First-principles data

[DFT (PBEsol)] Tl3GaS4 (space group I422): atomic volume = 23.9 Å³ per atom
[DFT (PBEsol)] Ru3Ba4LiO12 (space group Im-3m), neutral vacancy on the O sublattice (next to 1 Li and 1 Ru), supercell size: 40 atoms, reference: pure elements (remark: not the ground state; doubtful): ΔE_f = 2.32 eV
[PET-OMat-S (machine-learned potential)] Ga4BAs4Sb (space group R3m): C44 = 32.95 GPa, Poisson's ratio (Voigt–Reuss–Hill average) = 0.261, hardness (Vickers, empirical estimate) = 5.208 GPa, longitudinal acoustic velocity (polycrystalline average) = 4.553 km s⁻¹, transverse wave speed c_T in a polycrystalline solid = 2.589 km s⁻¹, elastic Debye temperature θ_D = 301.5 K
[OFR2] ReRa2AgS4O2 (space group I4/mmm): heat of formation = -1.29 eV per atom
[SOGGA] TiZr2HfN4 (space group C2/m) (remark: doubtful: it includes the strain energy of another functional's geometry): heat of formation = -1.94 eV per atom
[DFT (PBEsol)] BaCuAs (space group I41md), (110) surface, 4.7 Å film: CBM depth below vacuum = 2.73 eV
[HSE06 hybrid DFT] Mn2Cr3GaS8 (space group R-3m), Fe substituting for Mn, 1 in 4 (remark: doubtful): theoretical width of the largest electronic gap close to E_F = 1.461 eV
[AM05] double perovskite OsLiBa2O6, neutral vacancy on the Li sublattice, simulation box of 40 atoms: density of states within about 0.4 eV of the Fermi energy = 0.471 states/eV per atom
[r2SCAN meta-GGA] Pd6La2B (space group R-3m), (0001) face, 20.5 Å thick: WF = 3.79 eV
[HSE06 hybrid DFT] Ni5O8 (space group C2/m), (100) face, 13.5 Å thick (remark: not the ground state): CBM depth below vacuum = 4.36 eV
[r2SCAN meta-GGA] CuAg3La4 (space group P4/mmm), (110) face, 7.8 Å thick: mean nearest-neighbor separation = 3.137 Å, slab thickness between the outermost nuclei = 5.453 Å, shortest interatomic distance d_min = 2.924 Å
[r2SCAN meta-GGA] trirutile-type Ta2NiO6, Cr substitutional on Ni, 1/4 substitution (remark: doubtful: the moment doesn't fit the electron count, so bands are partly filled on this k-mesh): total magnetic moment per cell = 8.665 μB, largest single-site spin moment (m_max) = 3.004 μB
[HSE06 hybrid DFT] GaBiSe3 (space group P-1), neutral vacancy on the Ga sublattice, simulation box of 30 atoms: theoretical width of the largest electronic gap close to E_F = 0.958 eV, theoretical electronic gap between occupied and empty levels = 0.142 eV, largest single-site spin moment (m_max) = 0.320 μB
[rev-vdW-DF2] La5GeSe4 (space group I4/m), neutral Ge-on-Se antisite defect, supercell size: 30 atoms, reference: pure elements (remark: doubtful: it includes the strain energy of another functional's geometry): ΔE_f = 2.03 eV
[DFT (PBEsol)] TaCu2LiSe4 (space group P-42m): bulk modulus K = 23 GPa
[PET-OMat-S (machine-learned potential)] Sr2Pd6BSi (space group R-3m), La substituting for Sr, 1 in 8: ΔE_sub = -0.68 eV